DFT results

Cs2AgAuH6 [I4/mmm] by DFT-r2SCAN => energy separation ΔE to the next valence band 1.00 eV
cubic GaCo4CuS8 [F-43m] by DFT-r2SCAN => energy separation ΔE to the next valence band 0.00 eV
rhombohedral HgPbLi2Br6 [R3] by r²SCAN+rVV10 => energy separation ΔE to the next valence band 0.34 eV
In3GaF6 [Fmmm] by DFT-r2SCAN => energy separation ΔE to the next valence band 0.14 eV